Calculated properties

Task: estimate the r2SCAN+U result for O₈Si₂V₃ (#7) (at 300 K).
Answer: median heat-carrier MFP 87 nm, median velocity of the phonons responsible for heat conduction 4.5 km/s and thermal-conductivity-weighted median phonon lifetime 18 ps